formula, system, functional, remark, result
"4H-SiC(0001), with one OH on each top Si atom, after replacing 12.2 OH per nm² by F", "removal of one surface atom as SiF4(g), 0.98 nm² cell", HSE06//r2SCAN+rVV10, "not checked against measurements; a rebuilt layer, which a real surface needn't reach; an upper bound; on the hexagonally stacked one of this polytype's two terraces; the starting surface has a lower form", "removal energy of the most easily removed site found, with surface species providing any ligands 8.75 eV"
α-quartz SiO2(0001) with 9.7 Q2 silanols (OH groups) per nm², "etch step (*O)2SiF2 + H2O(g) → (*O)SiF2(OH) + *OH (H2O breaking the Si-O back bond), 1.44 nm² slab cell", r2SCAN+rVV10, this method missed its lab check on barriers, "activation energy Ea, referenced to the adsorbed state 1.39 eV; ETS relative to the separated reactants 0.66 eV; activation energy of the reverse reaction 1.01 eV"
CF3COOH adsorbed on Mo(110)-(2×1)-O with 0.5 ML O in threefold hollows, "coverage 0.89 per nm², reacted: split into C2O2F3 (on Mo) and H (on Mo), 1 O-H bond opened", r2SCAN+rVV10, not checked against measurements; other products may be lower, adsorption energy of the reacted state relative to the gas-phase molecule (negative if exothermic) -1.67 eV
amorphous InGaZnO4 generated with a cooling rate of 270 K/ps, "Ga atom (bonded to 6 O at 1.93 to 2.16 Å), defect-free, melt-quenched sample 1", r2SCAN with semicore states, such values missed their lab check; a learned potential made the glass, NQCC C_Q for Ga-71 6.2 MHz
the reaction CHCOH* → CCOH* + H* on Rh(211), -, harmonic transition-state theory on optB88-vdW//rev-vdW-DF2, the same calculation in rev-vdW-DF2 missed its lab check on barriers, "log10 of the forward rate constant in s⁻¹ at 200 °C 10.0; log10 of the forward rate constant in s⁻¹ at 300 °C 10.6; log10 of the forward rate constant in s⁻¹ at 400 °C 11.0; log10 kb (s⁻¹ per site, unit coverages) at 300 °C 7.9; log10 of the reactive uptake coefficient per gas-surface collision at T = 300 °C 0.0"
unsupported 3-cation-layer HfO2 (011) slab cleaved from the antipolar Pbca phase, "indexed with a = 10.0 Å, b = 5.2 Å, c = 5.0 Å, no adsorbates", r2SCAN+rVV10, "not checked against measurements; the film left that phase as it relaxed, and what it became depends on the search", "layer-averaged cation Bader charge (cation layer 1 from the surface, mean of top and bottom) 2.61 e; layer-averaged cation Bader charge (cation layer 2 from the surface, mean of top and bottom) 2.57 e"
Si, "germanium-iron pair (Ge_Si–Fe_i), charge +1, spin 3/2, about Cs symmetry, nucleus: Si with 4 Si at 2.36 to 2.43 Å and 1 Fe at 2.68 Å, 2.68 Å from the atom with the most spin", HSE, -, spin density integrated over the atom's Voronoi cell 0.014 electrons; Ns↑ − Ns↓ in the atom's PAW sphere 0.002 electrons; PAW-sphere p spin population of the atom 0.007 electrons
w-AlN:In with In at 8.33% of cation sites, "(0001) film, εxx = εyy = +1%, single SQS cell (Al44In4N48)", GGA-PBEsol, the same calculation in r2SCAN+rVV10 missed its lab check, thickness-mode electromechanical coupling coefficient kt² 8.9 %